Sc5InN6 (Cmmm), C substituting for N (site 3 of 4), 1 in 12; DFT-PBE; cell parameter a: 4.563 Å; b-axis lattice constant: 13.78 Å; cell parameter along the c axis: 4.544 Å; avg. dopant–NN distance (6 neighbors): 2.288 Å; relative change in volume per atom: 0.890 %
Pt1 Si1 Ti1 (001) surface (Pnma), 3.7 Å film; PW91; calculated bandgap: 0.00 eV
Sn2Ge2SSe3 (R3m), neutral Sn-on-S antisite, 32-atom cell, from the pure elements; DFT (LDA) (remark: doubtful: it includes the strain energy of another functional's geometry); formation energy: 2.16 eV
perovskite potassium trifluoromagnesate, neutral missing potassium atom (V$_{\mathrm{K}}$), 40-atom cell; PBE+D3 (remark: doubtful); M$_{tot}$ per cell: 0.116 μ_B; max. atomic spin moment m$_s$: 0.005 μ_B
C1 N1 Nb1 Ta1 (R3m), neutral missing nitrogen atom (V$_{\mathrm{N}}$), 28-atom cell; DFT (LDA); DOS near E$_F$ (about ±0.4 eV): 0.321 states/eV per atom
ZrSi7C8 (P3m1); PET-OMat-S (machine-learned potential) (remark: doubtful: the cell and its end members may not have kept one structure); ΔE$_{mix}$ vs. P63mc SiC and P63mc ZrC: 164.4 meV per atom
CdHgZnS3 (P3m1), under +2% of biaxial strain in the (0001) plane (on the ordered crystal's own axes); DFT-PBE; cell parameter a: 4.170 Å; cell parameter along the c axis: 9.921 Å
N3 Sc2 Y1 (001) surface (Cmcm), 11.7 Å film; DFT-r2SCAN; conduction band minimum below the vacuum level: 2.87 eV